{"formula": "a shorted capacitor of polar (Pca21) Hf0.5Zr0.5O2 (111) between Ir(111) electrodes", "case": "4 cation planes thick, ordered alloy, fcc Ir strained to fit the film, abrupt single-domain model, polarization counted from cubic fluorite, at the interface that the polarization points toward", "xc": "r²SCAN+rVV10", "remark": "not checked against measurements", "N_contacts/A for Hf(film)–Ir(electrode) [per nm²]": 13.3, "minimum Hf(film)–Ir(electrode) interatomic distance d_min [Å]": 2.94, "average Hf(film)–Ir(electrode) contact distance [Å]": 3.28}